{"formula": "atomic H adsorbed on Al-terminated θ-CuAl2(001) precovered with 7.5 I per nm²", "case": "1.46 nm² cell", "xc": "rev-vdW-DF2", "remark": "the surface itself rearranges; may include a further rebuilding of the surface", "shortest H-Al distance (adsorbate H, surface Al) [Å]": 1.69}